Calculated properties

When a defect pair of Si replacing Hf and Si replacing Hf in monoclinic HfO2 (P21/c) (μ_tot(q = +1) = 1 μB, μ_tot(q = 0) = 0 μB) is calculated with HSE06, the mass-weighted displacement ΔQ between the charge states (+1/0) is 3.51 amu^½ Å and the largest displacement of an atom between the charge states (+1/0) is 0.25 Å.